Compound & System & Theory & Remark & ΔΔE_ads vs. clean surface (positive = weaker binding) [eV] \\
\hline
HCOO on Ru(10$\bar{1}$5) with 2.4 Me-amd nm⁻² preadsorbed & 1.69 nm² cell, Me-amd: N,N'-dimethylacetamidinate & optB88-vdW//rev-vdW-DF2 & the same calculation in rev-vdW-DF2 missed its lab check on clean surfaces; the clean surface's cell may differ in width & 0.45 \\